First-principles data

rev-vdW-DF2 gives the band of the symmetric B-Cl stretch of Cl bonded to B (mixed with the skeletal bend at B bonded to two Cl and O; motion of the slab's own bonds; one mode per cell) at the reacting site after the step O-H* + BCl3 → O-BCl2* + HCl on (101) surface of α-cristobalite SiO₂ with 4.9 Q³ silanols/nm² (simulation cell of 1.6 nm²) (remark: not checked against measurements; the product may have lower forms; less sure, as it couples to atoms that were held) an I_IR per cell (E ⊥ surface) of 35 km/mol.